First-principles data

YScGaN3 (space group P3m1) / MACE-MPA-0 (machine-learned potential) / C$_{44}$: 74.55 GPa / Poisson's ratio (Voigt–Reuss–Hill average): 0.303 / longitudinal acoustic velocity (polycrystalline average): 6.930 km/s / polycrystalline shear wave velocity: 3.684 km/s / Θ$_{D}$ (elastic): 536.9 K